Calculations on a free-standing (111) film of 10 cation layers cut from polar orthorhombic (Pca21) ZrO2 (polar axis c, with 4 H2O taken up on each face and 1 × (H⁺ taken off on the positive face and H⁺ added on the negative face) per 46 Å² cell) with r2SCAN+rVV10 (remark: not checked against measurements; some molecules are loosely bound and turn easily; sensitive to the arrangement of H; the k-mesh can miss a band edge) yield an electron affinity of the P+ face measured from the bulk EC of 1.96 eV and a χ (bulk CBM, P⁻ surface) of 0.92 eV.